AgCu2PSe4 (I-42m), (100) surface, 5.7 Å film | PBEsol | electron affinity: 3.82 eV
Cl$_6$CrRbV (11$\bar{2}$0) surface (P312, trigonal), 6.2 Å film | LDA | electron affinity: 5.11 eV
BiO$_8$SbSc$_2$ (010) surface (Cmmm, orthorhombic), 10.4 Å film | HISS | electron affinity: 6.31 eV
yttrium fluoroselenide (11$\bar{2}$0) surface (P6$_3$/mmc, hexagonal), 5.9 Å film | PBEsol | electron affinity: 3.55 eV
Al$_2$SiTe (110) surface (I$\bar{4}$2d, tetragonal), 10.5 Å film | HSE06 | electron affinity: 4.33 eV
aluminum trichloride (R$\bar{3}$, rhombohedral), 2D sheet, 3 layers | r2SCAN+rVV10 | electron affinity: 2.14 eV
Mg2SeTe (R3m), (11-20) surface, 10.9 Å film | r²SCAN | electron affinity: 3.10 eV
MgCd2STe2 (Cm), (010) surface, 8.8 Å film | HSE06 | electron affinity: 3.51 eV
thallous fluoride (010) surface (Pmmn, orthorhombic), 17.8 Å film | WC | electron affinity: 2.26 eV
KAuBr3, (100) film, about 11 Å thick (on the ordered crystal's own axes) | HISS | electron affinity: 5.16 eV
SnGe2Se2Te (Cmc21), (110) surface, 17.1 Å film | TPSS | electron affinity: 3.59 eV
AsAuHLa (11$\bar{2}$0) surface (P3m1, trigonal), 8.7 Å film | sX-LDA | electron affinity: 3.86 eV
BeGeN$_2$ (010) surface (Pna2$_1$, orthorhombic), 11.8 Å film | r²SCAN | electron affinity: 3.28 eV
ordered WSe$_{0.5}$Te$_{1.5}$, 2D sheet | r²SCAN (remark: doubtful) | electron affinity: 3.56 eV
LaBiO4 (C2/c), (001) surface, 4.1 Å film | BLYP | electron affinity: 4.32 eV
AgGaTe$_3$Zn (010) surface (Cm, monoclinic), 10.8 Å film | HSE12 | electron affinity: 3.46 eV
TlSbTeO6 (P312), (11-20) surface, 7.9 Å film | EV93 | electron affinity: 4.31 eV
CdISb (P2$_1$/m, monoclinic), 2D sheet, 1 layer | r2SCAN+D3(BJ) | electron affinity: 4.59 eV
NiO$_6$SrTe (11$\bar{2}$0) surface (P312, trigonal), 5.0 Å film | r2SCAN+rVV10 | electron affinity: 5.65 eV
O$_5$TiV$_2$ (001) surface (Cmcm, orthorhombic), 4.9 Å film | HSE06 | electron affinity: 2.72 eV
CdGeLi$_2$S$_4$ (110) surface (Pmn2$_1$, orthorhombic), 10.2 Å film | HSE06 | electron affinity: 2.87 eV
Cd$_4$MgS$_3$Se$_2$ (11$\bar{2}$0) surface (R3m, rhombohedral), 4.2 Å film | r²SCAN | electron affinity: 3.58 eV
MnNaO$_4$Rb$_2$ (010) surface (P2$_1$/m, monoclinic), 11.9 Å film | HSEsol | electron affinity: 1.91 eV
InGaSeTe (P63mc), sheet, 3 layers | rVV10 (remark: doubtful) | electron affinity: 5.25 eV
CdMg$_2$Se$_4$Zn (11$\bar{2}$0) surface (P3m1, trigonal), 10.4 Å film | r²SCAN | electron affinity: 3.58 eV
ordered Si$_{0.5}$Sn$_{0.5}$ (100) surface (Pmna, orthorhombic), 8.3 Å film, hydrogen-capped | r2SCAN+rVV10 | electron affinity: 3.73 eV
germanium(IV) sulfide (010) surface (Fdd2, orthorhombic), 15.0 Å film | PBEsol | electron affinity: 4.49 eV
O$_4$SbSc (001) surface (P2$_1$/c, monoclinic), 10.5 Å film | HISS | electron affinity: 3.84 eV
Ba$_2$HPPd (010) surface (P2$_1$/m, monoclinic), 4.4 Å film | EV93 | electron affinity: 1.32 eV
AgGaS$_4$Zn$_2$ (100) surface (I$\bar{4}$2m, tetragonal), 11.0 Å film | HSE06 | electron affinity: 4.44 eV
Ba$_2$O$_8$Zr$_3$ (110) surface (C2/m, monoclinic), 5.7 Å film | r2SCAN+rVV10 | electron affinity: 1.35 eV
Ag3AsSe4 (Pmn21), (100) surface, 8.0 Å film | LDA | electron affinity: 4.13 eV